First-principles data

SevenNet-l3i5 (machine-learned potential) predicts that Sn$_{2}$SSe in P4/mmm has a bulk modulus B of 54 GPa. Stillinger-Weber (force field) gives Hg$_{2}$CdSTe$_{2}$ in P3m1 a bulk modulus B of 49 GPa. When MnS (Fm-3m) is measured, the bulk modulus is 72 GPa. r2SCAN gives alpha-MnS in Fm$\bar{3}$m (remark: not the ground state) a bulk modulus B of 78 GPa. rVV10 gives TaMoS$_{4}$ in P$\bar{6}$m2 a bulk modulus B of 56 GPa.